First-principles data

Within r²SCAN, an O-O dimer formed by self-trapped holes (peroxide, defect charge +2) in a-InGaZnO₄ prepared at a cooling rate of 3 K/ps (charge +2, as a peroxide ion, with O bonded to In at 2.16 Å, Zn at 2.29 Å, In at 2.42 Å, and O bonded to Ga at 2.03 Å, Zn at 2.06 Å) (remark: a learned potential made the glass) is found to have a bond length d(O-O) of 1.481 Å, a highest harmonic vibrational frequency of the defect atoms (host fixed) of 855 cm^-1 and an avg. Bader charge per atom of that O of -0.70 e.